Computed values

* 4H-SiC (P63mc), Mg on Si's site next to Ti on Si's site, 4H polytype, charge 0, spin 1, on the quasi-cubic site of Si and the quasi-cubic site of Si, about C1 symmetry: DD-PBE0 on HSE06 geometries (remark: such values missed their lab check; the ground state is unsure; not corrected for spin contamination) DSS 1297 MHz, magnitude of the spin-spin contribution to the fine-structure parameter E 323 MHz